First-principles data

compound & symmetry & case & theory & lattice parameter a [Å] & unit-cell edge length b [Å] & length of lattice vector c [Å] & ρ [g/cc] & mean NN distance [Å] & shortest Bi nearest-neighbour distance [Å] & experiment \\
\hline
Bi2Ti4O11 & C2/m & -2% biaxial strain in the (001) plane & HSE06 hybrid DFT & 14.42 & 3.685 & 10.16 & 6.459 & 1.925 & 2.127 & unstrained Bi2Ti4O11 (C2/c): density = 6.1 g/cm³ (single crystal, pycnometric) \\